DFT results

| formula | symmetry | system | functional | calculated E_gap [eV] |
|---|---|---|---|---|
| ordered In0.25Ga0.25Al0.5As0.75Sb0.25 | #4 | at 4.5 GPa | HSE | 1.60 |
| Na3GaO3 | #12 | - | HSE06@PBE | 4.05 |
| HfNbS4 | - | 2D slab, -1% biaxial strain in its plane | DFT-LDA | 0.00 |
| SnSi4Ge5 | R3m | -1% biaxial strain in the (0001) plane | DFT-LDA | 0.00 |
| Cu2H2OS | #6 | -1.6% biaxial strain in the (001) plane | mBJ | 0.89 |
| BiSbTe3 | #8 | at 3 GPa | r²SCAN | 0.00 |
| aluminum tantalate | #113 | - | GGA-PBE | 3.62 |
| Cu2SnS3 | Cc | -2.4% uniaxial strain along [010] | HSE | 0.57 |